Simulation summary

- rhombohedral ScGa2AlO6 (R3, #146): DFT (PBE) (remark: doubtful) harmonic average of the effective mass of holes over crystal directions 2.086 m0
- La2ScRuO6 (P4/mmm), at 6 GPa: DFT (PBE) (remark: doubtful) largest local spin magnetic moment μ_spin 0.572 μB
- trigonal InBSb2 (P3m1, #156), -0.8% biaxial strain in the (11-20) plane: MACE-MPA-0 (machine-learned potential) energy difference ΔE with respect to the unstrained lattice 0.942 meV/atom, avg. in-plane stress (+ = tension) -0.726 GPa
- rhombohedral trimanganese tellurate (R-3, #148): DFT (PBEsol) (remark: not the ground state) largest local spin magnetic moment μ_spin 4.431 μB
- cubic boron monophosphide, -4.5% biaxial strain in the (111) plane, other dimensions held: DFT (PBE) mean electronic dielectric constant ε∞ 9.206, directionally averaged long-wavelength refractive index 3.034, ne − no 0.059 [experiment: unstrained BP (F-43m): refractive index 3.1 (at 589 nm); unstrained BP (zincblende, F-43m): electronic permittivity 8.6]
- WSSe, nanosheet, +2% uniaxial strain along a shortest lattice vector: GFN1-xTB (tight binding) calculated VBM–CBM gap 1.97 eV
- orthorhombic ZrTi3O8 (C222, #21): GFN1-xTB (tight binding) (remark: doubtful) harmonic average of the effective mass of holes over crystal directions 3.544 m0
- rhombohedral Cd2AsCl (R3m, #160), -1.2% biaxial strain in the (0001) plane: DFT (PBEsol) atomic volume 28.4 Å3/atom